Computed values

We ran RPBE ΔSCF on r²SCAN+rVV10 geometries on a surface Mo atom (bonded to O and 10 Mo, and to Cl of the adsorbate; 1.1 Å below the adsorbate-free surface's top heavy atom) beside intact adsorbed SiMe3Cl on Mo(110) slab with a p(2×1) array of O adatoms in threefold-coordinated hollows (½ monolayer) (coverage 0.89 per nm²) (remark: its lab check passed, but had no case like this; at best metastable, as a reacted form is lower) and found that its Mo 3d5/2 XPS peak position on a Fermi-referenced binding-energy scale calibrated with one measured line is 228.07 eV and its Mo 3d5/2 relative binding energy (substrate line set to zero) is 0.17 eV.